{"formula": "AlB2-type MgB2", "case": "+0.8% uniaxial deformation along [0001]", "xc": "DFT-PBEsol", "strain averaged over the two transverse directions [%]": -0.061}
{"formula": "rutile RuO2", "case": "-0.5% uniaxial deformation along [001]", "xc": "DFT-PBEsol", "strain averaged over the two transverse directions [%]": 0.190}
{"formula": "AlBN2", "sg": "R3m", "case": "-1% uniaxial strain along [0001]", "xc": "DFT-PBEsol", "strain averaged over the two transverse directions [%]": 0.172}
{"formula": "ScAlN2", "sg": "R3m, No. 160", "case": "-0.8% uniaxial deformation along [1-100]", "xc": "DFT-PBEsol", "strain averaged over the two transverse directions [%]": 0.233}
{"formula": "WC-type MoP", "case": "+1.5% uniaxial deformation along [1-100]", "xc": "DFT-PBEsol", "strain averaged over the two transverse directions [%]": -0.362}
{"formula": "α-quartz SiO2", "case": "+3.6% uniaxial deformation along [0001]", "xc": "DFT-PBEsol", "remark": "doubtful", "strain averaged over the two transverse directions [%]": -0.101}
{"formula": "silver subfluoride (Ag2F)", "sg": "P-3m1", "case": "-1% uniaxial strain along [1-100]", "xc": "DFT-PBEsol", "strain averaged over the two transverse directions [%]": 0.351}
{"formula": "MgZnO2", "sg": "P3m1, No. 156", "case": "+3% uniaxial deformation along [0001]", "xc": "DFT-PBEsol", "strain averaged over the two transverse directions [%]": -0.902}